| Formula | System | Functional | Remark | Initial-state Zn 1s binding-energy shift (relative to its element's mean in the defect-free film) [eV] | Initial-state Zn 1s binding-energy shift (relative to the same atom without the defect) [eV] |
|---|---|---|---|---|---|
| underdense amorphous InGaZnO4 of density 5.53 g/cm³ | Zn atom (bonded to 3 O; 3.21 Å from the defect) at an O vacancy (charge +2; the missing O was bonded to 2 In and 1 Zn; nearest metals Zn at 2.8 Å, In at 2.9 Å, Zn at 3.2 Å, In at 3.3 Å and Ga at 3.6 Å) | DFT-r2SCAN | not checked against measurements; a learned potential made the glass; without the cell's charged background, about 0.2 eV higher per unit of positive charge; with the core hole its sign may differ | 0.40 | 0.04 |